Simulation summary

A random alloy of GaSb0.889P0.111 (F-43m) was studied in r²SCAN+rVV10, where its alloy formation energy relative to the end members equals 19.0 meV per atom, its regular-solution interaction parameter equals 0.385 eV per shared site, its calculated density equals 5.50 g/cm3 and its excess volume relative to Vegard's law equals -0.1 %.

Se vacancy in zinc-blende MgSe (F-43m) was studied in r²SCAN+rVV10 with HSE06 band edges, where its (2+/+) charge transition level above the VBM equals 1.92 eV, its (2+/+) charge transition level below the CBM equals 1.75 eV, its (+/0) charge transition level above the VBM equals 1.98 eV and its (+/0) charge transition level below the CBM equals 1.69 eV.

Within r²SCAN, the (110) surface of InAlP2 (I-42d) (ending in P over InAl, from the bulk band edges) is found to have an IP of 5.7 eV.

Within r²SCAN+rVV10, Sc$_{3}$Te$_{4}$ (C2/m, No. 12) is found to have a formation energy of -1.4 eV atom⁻¹.